Calculated properties

compound & space group & method & result \\
\hline
Zr2PS2 & R-3m & r2SCAN & magnetic moment 0.00 μB/atom \\
CaO3 & Aea2 & HSE06 & theoretical bandgap energy 4.79 eV \\